Crystal; Symmetry; System; Theory; Remark; Result
pristine Ir(111); -; "F atom (bonded to C; one of 6 alike) of intact adsorbed hexafluorobutadiene, θ = 0.98 nm⁻²"; r²SCAN on r²SCAN+rVV10 geometries; -; "Bader charge of F (ground state) -0.66 e; Bader charge of F (with the core hole, counting its charge) 0.03 e; adsorbate's gain of Bader electrons with the core hole (which overstates the charge transfer) 0.71; range of the initial-state F 1s shifts over the like atoms (highest less lowest) 0.52 eV"
amorphous Al2O3 with 7.2 F per nm²; -; F atom (bonded to Mo, and to Al of the surface) of intact adsorbed MoF6, coverage 0.90 per nm²; r²SCAN on r²SCAN+rVV10 geometries; "one small patch, and a learned potential made the glass; the surface is metastable, as it has a lower form; at best metastable, as a reacted form is lower; less sure, as electrons probably drifted into a level that the hole pulls down"; "Bader charge of F (with the core hole, counting its charge) -0.01 e; adsorbate's gain of Bader electrons with the core hole (which overstates the charge transfer) 0.15"
bare monoclinic-phase HfO2 (-111) substrate; -; F atom (bonded to Hf of the surface) of reacted hexafluorobutadiene (split into C4F5 (on Hf and O) and F (on Hf)), θ = 0.76 nm⁻²; r²SCAN on r²SCAN+rVV10 geometries; other products may be lower; "Bader charge of F (ground state) -0.72 e; Bader charge of F (with the core hole, counting its charge) 0.03 e; adsorbate's gain of Bader electrons with the core hole (which overstates the charge transfer) 0.23"
Cu; Fm-3m; F migration by the interstitial mechanism, at the highest saddle for diffusion in three dimensions, F next to 4 Cu; r2SCAN; -; "Bader charge of F -0.76 e; Bader volume of F 8.3 Å³"
pristine Mo(110); -; "F atom (bonded to C; one of 3 alike) of intact adsorbed hexafluorobutadiene, θ = 0.89 nm⁻²"; r²SCAN on r²SCAN+rVV10 geometries; at best metastable, as a reacted form is lower; "Bader charge of F (ground state) -0.67 e; Bader charge of F (with the core hole, counting its charge) 0.02 e; adsorbate's gain of Bader electrons with the core hole (which overstates the charge transfer) 0.65; range of the initial-state F 1s shifts over the like atoms (highest less lowest) 0.09 eV"
pristine Ru(0001); -; F atom (bonded to C, and to Ru of the surface) of intact adsorbed CH3F, θ = 0.99 nm⁻²; r²SCAN on r²SCAN+rVV10 geometries; -; "Bader charge of F (ground state) -0.68 e; Bader charge of F (with the core hole, counting its charge) -0.02 e; adsorbate's gain of Bader electrons with the core hole (which overstates the charge transfer) 0.35"
β-Si3N4(0001) surface with 6.0 NH2 and 6.0 NH groups per nm²; -; "F atom (in a molecule with no bond to the surface; bonded to H; accepting an H bond from N, donating an H bond to N) of intact adsorbed HF, θ = 0.67 nm⁻²"; r²SCAN on r²SCAN+rVV10 geometries; -; "Bader charge of F (ground state) -0.83 e; Bader charge of F (with the core hole, counting its charge) 0.00 e; adsorbate's gain of Bader electrons with the core hole (which overstates the charge transfer) 0.21"
adsorbate-free (111) surface of CoSi2 with Si/Co/Si as its top three atomic layers; -; "F atom (in F5W; bonded to W, and to Si of the surface; one of 2 alike) of reacted WF6 (split into F5W (on Co and Si) and F (on Si)), θ = 0.91 nm⁻²"; r²SCAN on r²SCAN+rVV10 geometries; other products may be lower; "Bader charge of F (ground state) -0.84 e; Bader charge of F (with the core hole, counting its charge) -0.11 e; adsorbate's gain of Bader electrons with the core hole (which overstates the charge transfer) 0.48"
Si(100)-(2×1) with the dangling bond of every dimer atom saturated by one Cl; -; "F atom (bonded to Si of the surface; 1.4 Å below the adsorbate-free surface's top heavy atom) of reacted XeF2 (split into Xe (with no bond to the surface) and 2 × F (on Si)), θ = 0.85 nm⁻²"; r²SCAN on r²SCAN+rVV10 geometries; other products may be lower; "Bader charge of F (ground state) -0.88 e; Bader charge of F (with the core hole, counting its charge) -0.09 e; adsorbate's gain of Bader electrons with the core hole (which overstates the charge transfer) 0.19"
excess fluorine atom in a-WSi2; -; in one cell, at the highest saddle of the easiest endless path, with nearby atoms Si 1.70, W 2.15, Si 2.49 Å away; r2SCAN; a learned potential made the glass; "Bader charge of F -0.93 e; rough partial volume of F 14.1 Å³; largest displacement of a host atom (one of Si) 1.30 Å"
clean NiSi(010) surface (indexed in Pnma with b as the shortest axis); -; F atom (bonded to Mo, and to Ni of the surface) of intact adsorbed MoF6, θ = 0.89 nm⁻²; r²SCAN on r²SCAN+rVV10 geometries; "the thin slab distorts; the surface is metastable, as it has a lower form; partly dissociated, with a bond stretched by over 18%; at best metastable, as a reacted form is lower"; "Bader charge of F (ground state) -0.70 e; Bader charge of F (with the core hole, counting its charge) -0.03 e; adsorbate's gain of Bader electrons with the core hole (which overstates the charge transfer) 0.60"
Pt; Fm-3m; interstitial F, most stable site, F next to 4 Pt; r2SCAN; run without spin, though r2SCAN would give the crystal moments; "Bader charge of F -0.61 e; Bader volume of F 7.5 Å³"
excess fluorine atom in a-TiSi; -; in one cell, at the highest saddle of the easiest endless path, with nearby atoms Ti 1.97, Si 2.22, Ti 2.33 Å away; r2SCAN; a learned potential made the glass; "Bader charge of F -0.85 e; rough partial volume of F 13.0 Å³; largest displacement of a host atom (one of Si) 1.33 Å"
a-SiO2 (4.1 OH/nm²); -; "F atom (bonded to Si of the surface; one of 2 alike) of reacted NF3 (split into FNO (with O from the slab, with no bond to the surface) and 2 × F (on Si)), θ = 0.69 nm⁻²"; r²SCAN on r²SCAN+rVV10 geometries; "one small patch, and a learned potential made the glass; the surface is metastable, as it has a lower form; other products may be lower"; "Bader charge of F (ground state) -0.84 e; Bader charge of F (with the core hole, counting its charge) 0.00 e; adsorbate's gain of Bader electrons with the core hole (which overstates the charge transfer) 0.18; range of the initial-state F 1s shifts over the like atoms (highest less lowest) 0.10 eV"
alpha-GaN; -; B(Ga)–F(i) complex, charge -1, atom: F with 1 B at 1.37 Å, part of the defect; r2SCAN; -; Bader charge of F (ground state) -0.90 e
HfZrO4; No. 7; F(O)–Si(Hf) complex, polar orthorhombic phase, Hf and Zr in alternate (001) planes, charge +1, on the O site with 2 Hf at 2.04 to 2.13 Å and 1 Zr at 2.17 Å, atom: F with 1 Hf at 2.07 Å, 1 Zr at 2.19 Å and 1 O at 2.63 Å, part of the defect; r2SCAN; -; Bader charge of F (ground state) -0.78 e
ZrN; No. 225; F trapped at a vacancy of N, F in 6-fold Zr coordination; r2SCAN; -; "Bader charge of F -0.93 e; Bader volume of F 10.8 Å³"
bare, unpassivated amorphous InGaZnO4; -; F atom (bonded to Ga and Zn of the surface) of reacted F2 (split into F (on Ga and Zn) and F (on Zn)), θ = 0.86 nm⁻²; r²SCAN on r²SCAN+rVV10 geometries; "one small patch, and a learned potential made the glass; other products may be lower"; "Bader charge of F (ground state) -0.75 e; Bader charge of F (with the core hole, counting its charge) -0.01 e; adsorbate's gain of Bader electrons with the core hole (which overstates the charge transfer) 0.25"
gaseous carbon tetrafluoride (CF4); -; "F atom (bonded to C; one of 4 alike), isolated molecule"; r²SCAN on r²SCAN+rVV10 geometries; -; "Bader charge of F (ground state) -0.66 e; Bader charge of F (with the core hole, counting its charge) 0.09 e"
excess fluorine atom in a-Ta36Si14N50; -; in one cell, at the highest saddle of the easiest endless path, with nearby atoms Si 2.05, Ta 2.23, Ta 2.23, N 2.27, Ta 2.57 Å away; r2SCAN; a learned potential made the glass; "Bader charge of F -0.87 e; rough partial volume of F 4.5 Å³; largest displacement of a host atom (one of Si) 0.59 Å"
CaF2; Fm-3m; vacancy of Ca next to interstitial F, charge -1, atom: F with 1 F at 1.43 Å, part of the defect; r2SCAN; -; Bader charge of F (ground state) 0.07 e
bare C54-TiSi2(001); -; "F atom (bonded to C; one of 2 alike) of intact adsorbed CHF3, coverage 0.64 per nm²"; r²SCAN on r²SCAN+rVV10 geometries; "the thin slab distorts; the surface is metastable, as it has a lower form"; "Bader charge of F (ground state) -0.67 e; Bader charge of F (with the core hole, counting its charge) 0.02 e; adsorbate's gain of Bader electrons with the core hole (which overstates the charge transfer) 0.36"
clean RuAl(110); -; "F atom (in F3Si; bonded to Si; one of 2 alike) of reacted SiF4 (split into F3Si (on Ru) and F (on Al and Ru)), θ = 1.00 nm⁻²"; r²SCAN on r²SCAN+rVV10 geometries; other products may be lower; "Bader charge of F (ground state) -0.84 e; Bader charge of F (with the core hole, counting its charge) -0.05 e; adsorbate's gain of Bader electrons with the core hole (which overstates the charge transfer) 0.67; range of the initial-state F 1s shifts over the like atoms (highest less lowest) 0.11 eV"
CuAl2; I4/mcm; F migration by the interstitial mechanism, at the highest saddle for diffusion in three dimensions, F next to 2 Al; r2SCAN; -; "Bader charge of F -1.04 e; Bader volume of F 10.8 Å³"
bare monoclinic-phase ZrO2 (-111) substrate; -; "F atom (in C4F4; bonded to C, and to Zr of the surface) of reacted hexafluorobutadiene (split into C4F4 (on O and Zr) and 2 × F (on Zr)), θ = 0.75 nm⁻²"; r²SCAN on r²SCAN+rVV10 geometries; other products may be lower; "Bader charge of F (ground state) -0.64 e; Bader charge of F (with the core hole, counting its charge) 0.04 e; adsorbate's gain of Bader electrons with the core hole (which overstates the charge transfer) 0.27"
TiN(001)/a-HfO2/TiN(001) stack with 5.2 extra O atoms per nm²; -; "added F atom (bonded to 4 Ti at 2.23 to 2.31 Å; in the electrode's outer plane) at F on N's site (in the electrode's outer plane) in a stack"; r2SCAN; "one small model of the interface; the stack has a lower, rebuilt form; includes a wider rearrangement of the stack; atoms move off their sites"; Bader charge of F (ground state) -0.84 e
gaseous fluorine (F2); -; "F atom (bonded to F; one of 2 alike), isolated molecule"; r²SCAN on r²SCAN+rVV10 geometries; -; "Bader charge of F (ground state) 0.00 e; Bader charge of F (with the core hole, counting its charge) 0.49 e"
excess fluorine atom in a-TaN; -; in one cell, at the highest saddle of the easiest endless path, with nearby atoms Ta 2.07, N 2.21, N 2.22, N 2.22, Ta 2.22 Å away; r2SCAN; a learned potential made the glass; "Bader charge of F -0.75 e; rough partial volume of F 6.6 Å³; largest displacement of a host atom (one of N) 0.36 Å"
bare anatase TiO2(101); -; "F atom (in F5Mo; bonded to Mo; F-Mo 1.85 Å) of reacted MoF6 (split into F5Mo (on O and Ti) and F (on Ti)), coverage 0.86 per nm²"; r²SCAN on r²SCAN+rVV10 geometries; other products may be lower; "Bader charge of F (ground state) -0.55 e; Bader charge of F (with the core hole, counting its charge) 0.06 e; adsorbate's gain of Bader electrons with the core hole (which overstates the charge transfer) 0.38"
Ta2N; No. 162; F(i), lowest-energy site, F coordinated by 4 Ta and 3 N; r2SCAN; -; "Bader charge of F -0.83 e; Bader volume of F 7.5 Å³"
bare NiAl(110); -; F atom (bonded to Al of the surface) of reacted CF3 (split into CF2 (on Ni) and F (on Al)), coverage 1.08 per nm²; r²SCAN on r²SCAN+rVV10 geometries; other products may be lower; "Bader charge of F (ground state) -0.87 e; Bader charge of F (with the core hole, counting its charge) -0.07 e; adsorbate's gain of Bader electrons with the core hole (which overstates the charge transfer) 0.36"
c-In2O3; -; Ga(In)–F(i) complex, charge -1, on the In site with 6 O at 2.18 Å, atom: F with 4 In at 2.19 to 2.56 Å and 6 O at 2.44 to 2.62 Å, part of the defect; r2SCAN; -; Bader charge of F (ground state) -0.81 e